DFT results

formula	space group	case	observed	method	remark	result
ordered RbZn$_{0.5}$Hg$_{0.5}$F$_{3}$	Fm-3m	-	-	HSE06	doubtful	harmonic mean of the directional hole effective masses 0.932 m0
FePt$_{5}$	P4/mmm	-	-	r2SCAN	-	density 19.17 g/cm^3; ⟨d$_{NN}$⟩ 2.702 Å; a 2.749 Å; c-axis lattice parameter 11.82 Å; ⟨d⟩ from the Fe site to its 12 NNs 2.687 Å
Cu$_{2}$HgSiSeS$_{2}$Te	Cm	+3% uniaxial strain along [001], other dimensions held	-	r2SCAN+D3(BJ)+SOC	-	electron effective mass 0.14 m0
ordered Hf$_{0.75}$Ti$_{0.25}$RhSi	P-1	-	-	HSE06	doubtful: it includes the strain energy of another functional's geometry	ΔE vs. Pm order 0.197 meV atom⁻¹
BaAuSn	P63/mmc	-	-	LDA	-	N(E) within ~0.2 eV of E$_{F}$ 1.078 states/eV per atom; relative energy vs. the P-6m2 polymorph 24.38 meV atom⁻¹
CsCl-type lead monoselenide	-	-	PbSe (halite, Fm-3m): band gap 0.27 eV	rSCAN	-	computed band gap 0.00 eV
MgCdScN	P2/m	-	-	r2SCAN	-	N(E) within ~0.4 eV of E$_{F}$ 0.618 states/eV per atom
Y$_{2}$SeH$_{4}$	R-3m	-	-	MACE-MPA-0 (machine-learned potential)	-	single-crystal elastic constant C44 45.60 GPa; Poisson's ratio from the Hill-averaged bulk and shear moduli 0.201; polycrystalline longitudinal sound velocity 5.564 km/s; transverse wave speed c$_{T}$ in a polycrystalline solid 3.405 km/s; θ$_{D}$ from elastic constants 479.7 K
2H-tantalum disulphide	-	-	-	r2SCAN	-	computed band gap 0.00 eV
LaGa$_{6}$Al	P4/mmm	+1% uniaxial strain along [110]	-	r2SCAN	-	uniaxial tensile stress (negative in compression) -0.345 GPa
Ta$_{3}$Sb$_{2}$	R-3m	-	-	PBEsol	-	N(E) within ~0.2 eV of E$_{F}$ 0.601 states/eV per atom
ScAuIn$_{5}$	P4/mmm	-3% uniaxial strain along [001]	-	r2SCAN	-	a 4.805 Å; c-axis lattice parameter 7.042 Å; density 8.335 g/cm^3; ⟨d$_{NN}$⟩ 2.927 Å; shortest bond length from Au to its first coordination sphere 2.851 Å; maximum first-shell Au–neighbour separation r$_{max}$ 2.851 Å
WIrNi4	F-43m	-	-	OFR2	-	N(E) within ~0.2 eV of E$_{F}$ 1.064 states/eV per atom
SrMgGa$_{4}$	P-6m2	-	-	PBEsol	-	lowest optical phonon frequency at Γ (imaginary shown as negative) 77.77 cm⁻¹
Mn$_{6}$GaGe	P4/mmm	-2% biaxial strain in the (100) plane	-	HSE06	-	computed band gap 0.00 eV
MgSn$_{3}$C$_{4}$N$_{8}$	R-3m	-	-	HSE06	-	computed band gap 1.37 eV
Sr$_{2}$Ag$_{2}$MnO$_{2}$Se$_{2}$	I4/mmm	-	-	r2SCAN	-	density 6.273 g/cm^3; ⟨d$_{NN}$⟩ 2.523 Å; a 4.143 Å; c-axis lattice parameter 19.61 Å; ⟨d⟩ from the Mn site to its 4 NNs 2.072 Å
La$_{6}$In$_{3}$PSe$_{2}$	C2/m	-	-	r2SCAN	-	atomic volume 31.6 Å³ per atom
diplatinum silicide (Pt$_{2}$Si)	I4/mmm	-2% uniaxial strain along [110]	-	PET-OMat-S (machine-learned potential)	-	strain energy per atom 5.937 meV atom⁻¹; uniaxial tensile stress (negative in compression) -6.490 GPa
KSrHgSb	P-43m	-	-	SCAN	-	computed lowest direct bandgap 1.316 eV
bcc elemental rubidium	-	-	-	LDA	-	N(E) within ~0.2 eV of E$_{F}$ 0.891 states/eV per atom; average Fermi velocity 7.057 10⁵ m/s
SbS$_{3}$	P-1	on the lattice of VS3	-	HSE12s	-	computed band gap 0.00 eV
BaCF	C2/m	-	-	r2SCAN	-	atomic volume 21.4 Å³ per atom
Pb2SbTaO6	R-3	at 6 GPa	-	HSE06@PBE	-	computed lowest direct bandgap 1.845 eV